First-principles data

Calculations on Zr2SiAsS2 (P-4m2) with r²SCAN yield an elastic tensor component C11 of 190 GPa, an elastic tensor component C12 of 109 GPa, an elastic tensor component C13 of 81.3 GPa, an elastic tensor component C33 of 208 GPa, an elastic tensor component C44 of 57.7 GPa and an elastic tensor component C66 of 90.7 GPa. With r²SCAN, we obtain for Zn2SiAs3 (Imm2) an elastic tensor component C44 of 51.1 GPa, an elastic tensor component C55 of 52.8 GPa and an elastic tensor component C66 of 20.6 GPa. Calculations on C16H14CuIN2S3 (P-1) with r²SCAN+rVV10 yield an elastic tensor component C44 of 4.1 GPa, an elastic tensor component C55 of 7.4 GPa, an elastic tensor component C66 of 5.4 GPa, an elastic tensor component C14 of -4.6 GPa, an elastic tensor component C15 of -2.3 GPa and an elastic tensor component C16 of -4.7 GPa. Calculations on Y3AgAu2Zn2In (Amm2) with r²SCAN yield an elastic tensor component C11 of 101 GPa, an elastic tensor component C12 of 78.4 GPa, an elastic tensor component C13 of 77.8 GPa, an elastic tensor component C22 of 130 GPa, an elastic tensor component C23 of 63.7 GPa and an elastic tensor component C33 of 129 GPa. With r²SCAN+rVV10, we obtain for PtN2Se2 (C2/m) an elastic tensor component C44 of 4.5 GPa, an elastic tensor component C55 of 4.2 GPa, an elastic tensor component C66 of 32.3 GPa, an elastic tensor component C15 of -1.3 GPa, an elastic tensor component C25 of 1.1 GPa and an elastic tensor component C35 of -0.9 GPa. Calculations on niobium(IV) oxide (P2_1/c) with r²SCAN yield an elastic tensor component C44 of 102 GPa, an elastic tensor component C55 of 110 GPa, an elastic tensor component C66 of 89.6 GPa, an elastic tensor component C15 of 8.1 GPa, an elastic tensor component C25 of -44.8 GPa and an elastic tensor component C35 of -9.7 GPa. Calculations on LaCdB5O10 (P2_1/c) with r²SCAN yield an elastic tensor component C46 of 12.3 GPa. Calculations on Ca2MnCu3As4 (P-4m2) with r²SCAN yield an elastic tensor component C11 of 121 GPa, an elastic tensor component C12 of 63.3 GPa, an elastic tensor component C13 of 54.8 GPa, an elastic tensor component C33 of 142 GPa, an elastic tensor component C44 of 42.1 GPa and an elastic tensor component C66 of 25.0 GPa. Calculations on Zn2GaAl5 (Cmcm) with r²SCAN yield an elastic tensor component C11 of 139 GPa, an elastic tensor component C12 of 47.5 GPa, an elastic tensor component C13 of 42.2 GPa, an elastic tensor component C22 of 133 GPa, an elastic tensor component C23 of 61.3 GPa and an elastic tensor component C33 of 125 GPa. With r²SCAN, we obtain for Y2CrZnC (P4/mmm) an elastic tensor component C11 of 200 GPa, an elastic tensor component C12 of 21.7 GPa, an elastic tensor component C13 of 37.1 GPa, an elastic tensor component C33 of 246 GPa, an elastic tensor component C44 of 58.9 GPa and an elastic tensor component C66 of 41.7 GPa. Calculations on KDy2Cl7 (P2_1/c) with r²SCAN+rVV10 yield an elastic tensor component C11 of 51.4 GPa, an elastic tensor component C12 of 19.8 GPa, an elastic tensor component C13 of 8.8 GPa, an elastic tensor component C22 of 65.8 GPa, an elastic tensor component C23 of 16.7 GPa and an elastic tensor component C33 of 21.6 GPa. With r²SCAN, we obtain for Sc3GaN (Cmcm) an elastic tensor component C11 of 208 GPa, an elastic tensor component C12 of 60.0 GPa, an elastic tensor component C13 of 61.5 GPa, an elastic tensor component C22 of 178 GPa, an elastic tensor component C23 of 63.1 GPa and an elastic tensor component C33 of 218 GPa. With r²SCAN, we obtain for TaCoNiIr (Pmmm) an elastic tensor component C44 of 175 GPa, an elastic tensor component C55 of 185 GPa and an elastic tensor component C66 of 188 GPa. Calculations on Mg3Pd2Ga4 (C2/m) with r²SCAN yield an elastic tensor component C11 of 133 GPa, an elastic tensor component C12 of 58.1 GPa, an elastic tensor component C13 of 71.1 GPa, an elastic tensor component C22 of 151 GPa, an elastic tensor component C23 of 75.8 GPa and an elastic tensor component C33 of 106 GPa. With r²SCAN, we obtain for NbCoRu2 (Amm2) an elastic tensor component C11 of 400 GPa, an elastic tensor component C12 of 153 GPa, an elastic tensor component C13 of 164 GPa, an elastic tensor component C22 of 367 GPa, an elastic tensor component C23 of 186 GPa and an elastic tensor component C33 of 392 GPa. With r²SCAN, we obtain for KNaS (Pnma) an elastic tensor component C11 of 49.6 GPa, an elastic tensor component C12 of 16.1 GPa, an elastic tensor component C13 of 15.0 GPa, an elastic tensor component C22 of 52.6 GPa, an elastic tensor component C23 of 22.9 GPa and an elastic tensor component C33 of 40.1 GPa.